Calculated properties

tetragonal ordered ZnSe0.25Te0.75 (space group I-42m, No. 121) was studied in HLE16, where its hole mass (harmonic mean over directions) equals 0.347 m_e.
Within TASK, trigonal potassium rhodium telluride KRhTe2 (space group P-3m1, No. 164) is found to have a hole mass (harmonic mean over directions) of 0.980 m_e.
Within TASK, monoclinic SnGe2Si6C (space group Cm, No. 8) is found to have a hole mass (harmonic mean over directions) of 0.196 m_e.
orthorhombic Li3HF2 (space group Immm, No. 71) was studied in PBEsol (remark: doubtful), where its hole mass (harmonic mean over directions) equals 1.362 m_e.
rhombohedral calcium tin telluride CaSnTe2 (space group R-3m, No. 166) was studied in LDA, where its hole mass (harmonic mean over directions) equals 0.185 m_e.
Within r2SCAN, monoclinic aluminum gallium selenide AlGaSe3 (space group Cc, No. 9) is found to have a hole mass (harmonic mean over directions) of 0.551 m_e, a highest zone-centre vibration of the computed cell of 424.7 cm⁻¹ and an energy of mixing from Ga2Se3 and Al2Se3 in the I41md structure of 2.475 meV/atom.
monoclinic sodium lithium tantalum oxide NaLi2TaO4 (space group C2/m, No. 12) was studied in r2SCAN (remark: doubtful), where its hole mass (harmonic mean over directions) equals 1.271 m_e.
Within r2SCAN, monoclinic potassium gallium yttrium oxide K2GaYO4 (space group P2/m, No. 10) (remark: doubtful) is found to have a hole mass (harmonic mean over directions) of 1.118 m_e.